Computed values

| formula | case | functional | remark | result |
|---|---|---|---|---|
| reaction AlH3(N(CH3)3)* → AlH3* + N(CH3)3* on Al/Ni-terminated NiAl(110) precovered with 3.0 Me-amd per nm² | 1.64 nm² cell, Me-amd: N,N'-dimethylacetamidinate | optB88-vdW//rev-vdW-DF2 | the same calculation in rev-vdW-DF2 missed its lab check on clean surfaces' barriers; getting through the layer probably has a higher barrier | activation barrier from the adsorbed reactant 0.93 eV; energy of the transition state relative to the gas-phase reactant 0.36 eV |
| the reaction AlCpI* → Al(Cp)* + I* on Al-terminated Ni2Al3(10-11) | - | r2SCAN+rVV10//rev-vdW-DF2 | the same calculation in rev-vdW-DF2 missed its lab check | activation barrier from the adsorbed reactant 0.10 eV |
| H transfer to the surface, BH2OC(CF3)(CHC(CF3)(O))* → BHOC(CF3)(CHC(CF3)(O))* + H*, on Rh(211) | - | r2SCAN+rVV10//rev-vdW-DF2 | the same calculation in rev-vdW-DF2 missed its lab check; a lower, chelated state may have been missed; the slab's lower magnetic state isn't used | activation barrier from the adsorbed reactant 0.24 eV |
| H loss from H2O* to give OH* and H* on the Si-terminated (110) facet of Mo3Si already carrying 17.7 O adatoms per nm² | 1.35 nm² cell | r2SCAN+rVV10//rev-vdW-DF2 | the same calculation in rev-vdW-DF2 missed its lab check on clean surfaces' barriers; the surface itself rearranges; the layer rearranges into a lower form than its reference; the layer has a lower arrangement that the search missed; the barrier may be far too high, as the path may not begin at the reactant's lowest pose; counts from the reactant's rearranged layer; the top may be too high, as its layer is in a higher form than the reactant's; may include a further rebuilding of the surface; only an estimate, as no saddle converged | activation barrier from the adsorbed reactant 2.92 eV |
| reaction Ru(CH3)Cp(CO)2* → RuCp(CO)2* + CH3* on Ru(0001) precovered with 10.1 H per nm² | 1.59 nm² cell | optB88-vdW//rev-vdW-DF2 | the same calculation in rev-vdW-DF2 missed its lab check on clean surfaces' barriers; the search may have missed a lower arrangement of the layer | activation barrier from the adsorbed reactant 0.54 eV; energy of the transition state relative to the gas-phase reactant -1.80 eV; energy of the transition state less that on the clean surface, both relative to the gas 0.40 eV |
| splitting of surface-bound PH into adsorbed hydrogen and phosphorus atoms on Al/Ru-terminated RuAl(110) | - | r2SCAN+rVV10//rev-vdW-DF2 | the same calculation in rev-vdW-DF2 missed its lab check; the slab's lower magnetic state isn't used | activation barrier from the adsorbed reactant 0.30 eV |
| reaction Si3H8* → SiH3SiH2* + SiH3* on Si-terminated IrSi(011) (axes b < a < c) precovered with 2.5 CH2CHCH2 per nm² | 1.57 nm² cell | r2SCAN+rVV10//rev-vdW-DF2 | the same calculation in rev-vdW-DF2 missed its lab check on clean surfaces' barriers; it may split as it lands; the layer rearranges into a higher form than its reference, and a lower one may exist; the path may rise further; only an estimate, as no saddle converged; further bonds break past the saddle | activation barrier from the adsorbed reactant 0.73 eV |
| elementary step CH2CNCCH* → CHCN* + CH2C* on CoSi2(110) with mixed Co/Si termination | - | r2SCAN+rVV10//rev-vdW-DF2 | the same calculation in rev-vdW-DF2 missed its lab check; the barrier may be far too high, as the path may not begin at the reactant's lowest pose | activation barrier from the adsorbed reactant 1.62 eV; energy of the transition state relative to the gas-phase reactant -3.04 eV |
| elementary step CH3C(O)CHC(CH2)O* + * → CH2C(O)CHC(CH2)O* + H* on Ir(100) | - | rev-vdW-DF2 | this method missed its lab check | activation barrier from the adsorbed reactant 0.58 eV |
| elementary step CH3OH(ads) → CH3O(ads) + H(ads) on Mo(110) at a toluene precoverage of 1.1 nm⁻² | 1.75 nm² cell | r2SCAN+rVV10//rev-vdW-DF2 | the same calculation in rev-vdW-DF2 missed its lab check on clean surfaces' barriers | activation barrier from the adsorbed reactant 0.24 eV; reverse activation barrier from the separately adsorbed products 1.99 eV |
| reaction Cu(P(CH3)3)(acac)* → Cu(acac)* + P(CH3)3* on Al/Cu-terminated θ-CuAl2(101) | acac: acetylacetonate | r2SCAN+rVV10//rev-vdW-DF2 | the same calculation in rev-vdW-DF2 missed its lab check | activation barrier from the adsorbed reactant 0.35 eV; energy of the transition state relative to the gas-phase reactant -2.69 eV |
| elementary step SiBr2CH3* + * → SiBrCH3* + Br* on Mo5Si3(110) with Si termination | - | optB88-vdW//rev-vdW-DF2 | the same calculation in rev-vdW-DF2 missed its lab check; the saddle is mainly another motion than the bond's breaking | activation barrier from the adsorbed reactant 0.19 eV |
| reaction Sc(N(CH3)2)* → Sc(CH3NCH2)* + H* on Sc/Si-terminated ScSi(010) (axes c < a < b) | - | r2SCAN+rVV10//rev-vdW-DF2 | the same calculation in rev-vdW-DF2 missed its lab check; the barrier may be too low, as DFT didn't follow the whole path | activation barrier from the adsorbed reactant 0.68 eV |
| WOF4* → WF4* + O* on H-precovered, Si-terminated tetragonal WSi2(112) (7.2 H/nm²) | 1.24 nm² cell | rev-vdW-DF2 | this method missed its lab check on clean surfaces' barriers; DFT didn't follow the whole path | activation barrier from the adsorbed reactant 1.17 eV; energy of the transition state relative to the gas-phase reactant 0.68 eV |
| reaction AlI3* → AlI2* + I* on Al-terminated γ-TiAl(110) precovered with 3.7 CH3CH(CH3)O per nm² | 1.37 nm² cell | RPBE//rev-vdW-DF2 | the surface itself rearranges; the layer rearranges into a higher form than its reference, and a lower one may exist; it may split as it lands; the saddle has no imaginary mode on a rigid slab; the search may have missed a lower arrangement of the layer; the barrier may be too low, as DFT didn't follow the whole path; an earlier saddle may be higher; the reactant is unbound in this method, so this means little | activation barrier from the adsorbed reactant 0.14 eV |
| reaction SiHCl3* → SiCl3* + H* on Ni-terminated δ-Ni2Si(100) (axes b < a < c) precovered with 5.7 CO per nm² | 1.05 nm² cell | r2SCAN+rVV10//rev-vdW-DF2 | the same calculation in rev-vdW-DF2 missed its lab check on clean surfaces' barriers; the layer rearranges into a higher form than its reference, and a lower one may exist; it may split as it lands | activation barrier from the adsorbed reactant 0.20 eV |
| *Hf(NH3)Br3 → *Hf(NH3)Br2 + *Br on the Hf/N-terminated HfN(100) facet | - | optB88-vdW//rev-vdW-DF2 | the same calculation in rev-vdW-DF2 missed its lab check | activation barrier from the adsorbed reactant 0.27 eV |
| dissociation of adsorbed AlH(CH3)2 into adsorbed AlH(CH3) and CH3 on the Al/Rh-terminated RhAl(110) surface bearing 3.0 CH2CHCH2 per nm² | 1.01 nm² cell | RPBE//rev-vdW-DF2 | the saddle has no imaginary mode on a rigid slab | activation barrier from the adsorbed reactant 1.14 eV; reverse activation barrier from the separately adsorbed products 1.19 eV; energy of the transition state relative to the gas-phase reactant -0.10 eV |
| ZrHCl3(ads) → ZrCl3(ads) + H(ads) on Al-terminated D023-ZrAl3(110) | - | optB88-vdW//rev-vdW-DF2 | the same calculation in rev-vdW-DF2 missed its lab check | activation barrier from the adsorbed reactant 0.74 eV |
| dissociation of adsorbed Ni(PF3)4 into adsorbed Ni(PF3)3 and PF3 on the Ni/Si-terminated NiSi(111) surface bearing 5.2 Cl atoms per nm² | 1.54 nm² cell | rev-vdW-DF2 | this method missed its lab check on clean surfaces' barriers; the barrier may be too high, as the path starts above the reactants' lowest state; the layer rearranges into a higher form than its reference, and a lower one may exist; the search may have missed a lower arrangement of the layer | activation barrier from the adsorbed reactant 1.60 eV; energy of the transition state relative to the gas-phase reactant 1.09 eV |
| Ti(CH3)Cl3* → TiCl3* + CH3* step on Si-terminated C54 TiSi2(111) at an I pre-coverage of 5.9 nm⁻² | 1.36 nm² cell | RPBE//rev-vdW-DF2 | an adsorbed state may be short-lived; the layer has a lower arrangement that the search missed; only an estimate, as no saddle converged; the reactant is unbound in this method, so this means little | activation barrier from the adsorbed reactant 0.77 eV |
| the reaction SiH3N(CH3)2* → SiH2N(CH3)2* + H* on Co/Si-terminated CoSi(100) precovered with 1.9 (Cp) per nm² | 1.56 nm² cell | rev-vdW-DF2 | this method missed its lab check on clean surfaces' barriers; it may split as it lands | activation barrier from the adsorbed reactant 0.04 eV |
| dissociation of adsorbed SiH3Br into adsorbed SiH3 and Br on Mo/Si-terminated tetragonal MoSi2(110) | - | rev-vdW-DF2 | this method missed its lab check; it probably has a faster way to split | activation barrier from the adsorbed reactant 0.08 eV; energy of the transition state relative to the gas-phase reactant -1.71 eV |
| bond scission step MoNBr3* → MoBr3* + N* on the Mo/N-terminated (001) facet of β-Mo2N | - | RPBE//rev-vdW-DF2 | the barrier may be far too high, as the path may not begin at the reactant's lowest pose; a reactant or product has no intact minimum; further bonds break past the saddle | activation barrier from the adsorbed reactant 1.60 eV |